Q: What does DFT (r2SCAN) give for LaY2Ru2 (space group P4/mbm)?
A: The ⟨q_Bader⟩(La) is 0.87 e, the ⟨q_Bader⟩(Y) is 1.47 e and the ⟨q_Bader⟩(Ru) is -1.90 e.

Q: What does DFT (r2SCAN) give for Th2Zn17-type Sm2Fe15Al2?
A: The ⟨q_Bader⟩(Sm) is 1.45 e, the ⟨q_Bader⟩(Fe) is -0.31 e and the ⟨q_Bader⟩(Al) is 0.90 e.